DFT results

Hf<sub>2</sub>IrPd (001) surface in C2/m, no. 12, 19.9 Å thick layer by PBEsol → γ<sub>surf</sub> 2.10 J m-2
Cu<sub>8</sub>Ti<sub>2</sub>Pt in C2/m, no. 12 by PBEsol → magnetization M 0.06 μB per atom